When the formation of the H2O⁺/AlCl⁻ ion pair in electron collisions with free AlCl(OH2) molecules is calculated with r2SCAN-D4//ωB97X-D3(BJ) (remark: not checked against measurements), the thermochemical onset at 0 K is 12.37 eV.
When N incorporated in place of trivalent Si (bonded to three Si) near the interface of the Al2O3/Si(001) stack (interface 1 (Al2O3 on the upper Si(001) face), 0.9 Å into the Si) is calculated with TASK (remark: one site in one model; one charge is only metastable; the same calculation in HSE06 missed its lab check), the thermodynamic charge-state transition energy (0/-1) from the top of the silicon valence band is 1.56 eV, the thermodynamic charge-state transition energy (0/-2) from the top of the silicon valence band is 1.35 eV and the thermodynamic charge-state transition energy (-1/-2) from the top of the silicon valence band is 1.14 eV.
We ran LDA on a coherent, periodic (111) multilayer of perovskite-phase SrTiO3 and CaTiO3 (alternating 2 and 2 cation layers, zero stress, space group P-1, pseudocubic axes with a ≤ b ≤ c) (remark: the same calculation in PBEsol on the r2SCAN+rVV10 structure missed its lab check) and found that its optical dielectric constant ε_opt (E ∥ a) is 6.34, its relative permittivity at optical frequencies for E ∥ b is 6.31 and its high-frequency relative permittivity parallel to the c axis is 6.32.
When wurtzite Al0.67Sc0.33N with Ga on 8.33% of the cation sites ((0001) film at -2% biaxial strain, one quasi-random Al28Sc16Ga4N48 cell) is calculated with r2SCAN+rVV10, the crystallographic density is 3.682 g/cm3, the effective polar phonon frequency perpendicular to the c axis is 621 cm-1 and the effective polar phonon frequency (∥ c) is 531 cm-1.
When CdTe (cadmium telluride) (F-43m) (shear plane (111), shear direction [11-2], remaining stresses zero) is calculated with r2SCAN, the bond distance r_Cd–Te (bond with the largest elongation, shear strain 17.5%) is 2.859 Å, the bond distance r_Cd–Te (bond with the largest elongation, shear strain 21%) is 2.864 Å, the bond distance r_Cd–Te (bond with the largest elongation, shear strain 24.5%) is 2.870 Å, the bond distance r_Cd–Te (bond with the largest elongation, shear strain 28%) is 2.877 Å, the bond distance r_Cd–Te (bond with the largest elongation, shear strain 31.5%) is 2.885 Å and the bond distance r_Cd–Te (bond with the largest elongation, shear strain 35%) is 2.894 Å.
When the gas-phase ligand exchange MoH2Cp2 + AlH3 → MoH3Cp + AlH2Cp is calculated with ωB97X-D3(BJ), the singlet TS entropy with respect to the isolated reactants (step 1 of 2, 298 K, 1 bar) is -142.8 J/(mol K) and the zero-point correction to the barrier measured from the separated reactants for step 1 of 2 on the singlet pathway is 5.0 kJ mol⁻¹.
When an O atom (bonded to 1 In, 1 Ga and 1 Zn; 3.65 Å from the defect) at an O vacancy holding two H (charge 0; as two H on metals; the missing O was bonded to 2 In, 1 Ga and 1 Zn; nearest metals Ga at 1.8 Å, In at 2.2 Å, In at 2.3 Å, Zn at 2.3 Å and In at 3.6 Å) in InGaZnO4 quenched into the amorphous state at 270 K ps⁻¹ is calculated with HSE06 on r2SCAN geometries (remark: such values missed their lab check; a learned potential made the glass), the nuclear quadrupole coupling constant C_Q of ¹⁷O is 4.09 MHz.
We ran r2SCAN+rVV10 on wurtzite GaN doped with 4.17% Lu on the cation sites (zero pressure, one Ga46Lu2N48 SQS) (remark: not checked against measurements) and found that its a-axis length is 3.198 Å and its unit-cell edge c is 5.194 Å.
When the reaction [C2F3O2]* + Ru(EtCp)2 → EtCp* + [C2F3O2]Ru(EtCp) (Ru(EtCp)2 = bis(ethylcyclopentadienyl)ruthenium) at a full inhibitor layer of CF3COOH (bound by CF3COOH + NH2* → C2O2F3* + NH3; 3.4 per nm²), less one molecule per cell, on amorphous Si3N4 film surface with NH2 and NH site densities of 4.3 and 4.3 nm⁻², respectively (surface cell area 1.16 nm², p = 10 Pa) is calculated with transition-state theory on optB88-vdW//r2SCAN+rVV10 (remark: not checked against measurements; from a constrained structure, not a true saddle; its edge-sharing tetrahedra may be unusually reactive; one patch of a glass that a learned potential made; the slab has a lower form; with estimated vibrations), the common logarithm of the forward reaction rate coefficient (per second, from the adsorbed state) at 250 °C is -33.3.
We ran HSE06-D3(BJ)//r2SCAN+rVV10 on the reaction O-[C3H9Si]* + TaCl5 → O-TaCl4* + [C3H9Si]Cl at a full inhibitor layer of (dimethylamino)trimethylsilane (bound by SiMe3(NMe2) + H* → SiC3H9* + C2H7N; 0.7 per nm²) on methylated amorphous SiO2 with 2.8 Si-CH3/nm² and 1.4 OH/nm² (model of SiOCH) (lateral cell area: 1.45 nm²) (remark: not checked against measurements; one patch of a glass that a learned potential made; the slab may have a lower form) and found that its saddle-point energy relative to the isolated reactants is 1.16 eV, its ΔE‡ (from the adsorbed state) is 1.88 eV, its reaction energy before product desorption, relative to the separated reactants is -0.91 eV and its reaction energy between isolated reactants and isolated products is -0.28 eV.
We ran LAK on r2SCAN geometries on an O atom (bonded to 4 Zn at 1.92 to 2.03 Å) in non-crystalline In–Ga–Zn oxide with [In]:[Ga]:[Zn] = 1:1:4 (quenched structure 4, no defects) (remark: such values missed their lab check; a learned potential made the glass) and found that its nuclear quadrupole coupling constant C_Q of ¹⁷O is 1.53 MHz.
We ran rev-vdW-DF2//r2SCAN+rVV10 on the reaction SiMe3(NMe2) → SiMe3* + NMe2* (SiMe3(NMe2) = (dimethylamino)trimethylsilane) on amorphous MoO3 with 4.1 OH/nm² (model of the native oxide on Mo) (lateral cell area: 1.46 nm²) (remark: r2SCAN+rVV10 missed its lab check on barriers; one patch of a glass that a learned potential made) and found that its saddle-point energy relative to the isolated reactants is 0.28 eV.
When the second intermediate in the aqueous cleavage of the Si-O bond of Si(OH)F2-OSiH3 (a cluster model of SiO2) by F⁻ (3 further explicit waters, etchant at 1 mol/L, associative path; at this point: adduct) is calculated with B3LYP-D4/C-PCM, the Si(central)–O(leaving) bond length is 1.716 Å.
When diffusion of the Al vacancy along the coincidence interface of Al3Sc(111) with Si-terminated 3C-SiC(111) (4:13 coincidence cell, rotation angle 13.9°, SiC strained by 4.1% and 4.1%) is calculated with RPBE (remark: the same calculation in r2SCAN missed its lab check; an idealized interface), the point-defect segregation energy from bulk Al3Sc (negative if exothermic) is -0.58 eV.
We ran ωB97M(2) with measured sublimation enthalpies and rev-vdW-DF2's formation energy of the solid on the reaction Al(CH3)3(g) + RuO4(g) → RuAl(s) + 3/2 C2H6(g) + 2 O2(g) (remark: the same calculation in ωB97M-V missed its lab check) and found that its ΔH(298 K) of reaction is 0.59 eV.
We ran DD-PBE0 on HSE06 geometries on interstitial Ni in wurtzite GaN (P63mc) (charge +1, spin 1/2, about Cs symmetry, nucleus: Ni with 3 N at 1.92 to 1.98 Å and 6 Ga at 2.31 to 2.46 Å, part of the defect and with the most spin) (remark: transition-metal guests' couplings missed their lab check; the orbital term is left out, and may be large) and found that its dipolar hyperfine parameter T for ⁶¹Ni (A∥ = A_iso + 2T) is 79.3 MHz.
We ran HSE06-D3(BJ)//r2SCAN+rVV10 on the reaction HfCl4 → HfCl3* + Cl* at a full inhibitor layer of acetic acid (bound by AcOH + OH* → C2H3O2* + H2O; 5.7 per nm²), less one molecule per cell, on OH-covered wurtzite CoO(0001) (5.7 bridging OH/nm²) as a model for the native oxide on Co (lateral cell area: 1.40 nm²) (remark: not checked against measurements; other bonds change too) and found that its reaction energy before product desorption, relative to the separated reactants is -1.95 eV.
We ran PBE0-D3(BJ)//ωB97X-D3(BJ) on gaseous Hf(OMe)3(SMe) (name: (methanethiolato)trimethoxohafnium) (remark: not checked against measurements) and found that its vertical ionization potential is 8.27 eV and its adiabatic ionization potential is 7.89 eV.
We ran r2SCAN on a Si dangling bond (backed by two Si and one O) near the interface of HfO2/SiO2 on Si(001) (0.5 Å into the Si from interface 4, the lower (001) face of Si against SiO2, total charge 0, reaction: Si-H + H′2 → Si-H′ + HH′) (remark: one path at one site in one model; the same calculation in HSE06 missed its lab check) and found that its E(TS) w.r.t. isolated passivated site (q = 0) + gas-phase H2 is 2.12 eV and its energy of the reaction end point, taking the isolated charge-neutral passivated site plus H2(g) as zero is -0.17 eV.
We ran a mean-field microkinetic model on r2SCAN+rVV10//rev-vdW-DF2 (worse than guessing on published processes) on the Al3Ti film grown by thermal ALD from sequential TiCl4 and AlH(CH3)2 exposures, in that order, on Al-terminated Al3Ti(110) (doses: 10 Pa for 2 s then 100 Pa for 10 s, with 5 s purges) (remark: this model missed its lab check; saturation is unsure, as dense layers rebuild the surface; growth, off the film's composition, with solid TiC favoured; the co-reactant alone keeps depositing its own metal; not yet steady) and found that its net Al atom uptake per ALD cycle at 100 °C is 0.25 atoms/nm² and its net Ti atom uptake per ALD cycle at 100 °C is 0.20 atoms/nm².
We ran r2SCAN on the hop of a single Si impurity into an adjacent Mo vacancy in Mo (molybdenum) (Im-3m) (hop length 2.73 Å, hop vector (0.5, 0.5, 0.5) in units of the lattice vectors a, b, c) (remark: not checked against measurements) and found that its migration energy Em is 0.52 eV.
We ran HISS on interstitial O in amorphous Ga-Zn oxide (Ga:Zn = 2:1) (at a site where it rests at charge 0 as a peroxide ion, with O bonded to Ga at 1.89 Å, Zn at 2.22 Å, and O bonded to Ga at 1.86 Å, Zn at 2.05 Å, Fermi level at the conduction band minimum, against ½O2) (remark: a learned potential made the glass; not checked against measurements, and a related check on crystals missed; a single hole may be bound too weakly; one site in one model) and found that its formation energy at charge -1 is -0.58 eV.
When an unsupported 8-cation-layer HfO2 (110) slab cleaved from the monoclinic P21/c phase (1 O per face in a 38 Å² surface unit cell, each replaced with 2 Cl) is calculated with r2SCAN+rVV10 (remark: not checked against measurements), the mean cation q_Bader (cation layer 1 from the surface, two-face average) is 2.58 e, the mean cation q_Bader (cation layer 2 from the surface, two-face average) is 2.64 e, the mean cation q_Bader (cation layer 3 from the surface, two-face average) is 2.65 e and the mean cation q_Bader (cation layer 4 from the surface, two-face average) is 2.65 e.
When the second intermediate that forms as the OH⁻ ion splits the Si–N bond of an aqueous Si(NH2)2F-NHSiH3 cluster used to model Si3N4 (1 further explicit water, etchant at 1 mol/L, associative path; at this point: adduct) is calculated with B3LYP-D4/C-PCM, the Si(central)–N(leaving) bond length is 2.122 Å, the silicon–oxygen distance in the new bond is 1.665 Å and the ∠(new bond, bond to LG) is 88 deg.